r2SCAN gives Ti2Pd5 (P-1) a density of states N(E) averaged over approximately EF ± 0.4 eV of 0.671 states/eV per atom.
LDA predicts that HfN (P-62m) has a density of states N(E) averaged over approximately EF ± 0.4 eV of 0.527 states/eV per atom.
r2SCAN gives PbTaSeS (C2/m) a density of states N(E) averaged over approximately EF ± 0.4 eV of 0.354 states/eV per atom and an energy of mixing ΔE_mix (reference states: TaPbSe2 and TaPbS2, both in space group P63/mmc) of 5.004 meV per atom.
HSE06 predicts that a neutral Cl-on-N antisite in Sr2N2Cl (C2/c) (30-atom cell) has a density of states N(E) averaged over approximately EF ± 0.4 eV of 0.118 states/eV per atom.
PBEsol predicts that InAuZr (P63/mmc) has a density of states N(E) averaged over approximately EF ± 0.4 eV of 0.420 states/eV per atom.
r2SCAN predicts that an Au_{Nb} center in IrNb3 (Pm-3n) (substitution level 1/24) has a density of states N(E) averaged over approximately EF ± 0.4 eV of 0.685 states/eV per atom.
r2SCAN predicts that WTa7C4 (Pm) has a density of states N(E) averaged over approximately EF ± 0.4 eV of 0.304 states/eV per atom.
HSE06+D3(BJ) gives 2H-NbSe2 a density of states N(E) averaged over approximately EF ± 0.4 eV of 0.599 states/eV per atom.
OFR2 gives V2Nb2TiB6 (Cmmm) a density of states N(E) averaged over approximately EF ± 0.4 eV of 0.263 states/eV per atom.
PBEsol+SOC predicts that a Na_{Ag} center in AgPd2Te4 (Fd-3m) (substitution level 1/8) has a density of states N(E) averaged over approximately EF ± 0.4 eV of 0.579 states/eV per atom.
HSE12 gives a Ga_{Al} center (next to 3 Co) in Al3CuCo (R3m) (substitution level 1/21) a density of states N(E) averaged over approximately EF ± 0.4 eV of 0.267 states/eV per atom, a spin polarisation near the Fermi level of -15.86 %, a total spin moment ms of the cell of 13.33 μ_B and a maximum local spin moment of 1.923 μ_B.
PBEsol gives Heusler SnNi2Ti a density of states N(E) averaged over approximately EF ± 0.4 eV of 0.663 states/eV per atom.